Calculated properties

[PBEsol] LiAgIn2S4 (space group C2): a-axis lattice constant = 8.125 angstrom, cell length b = 11.21 angstrom, c-axis length = 5.745 angstrom, crystallographic density Dx = 4.242 g cm⁻³, mean NN distance = 2.445 angstrom, Li–neighbour distance averaged over the 4 closest atoms = 2.422 angstrom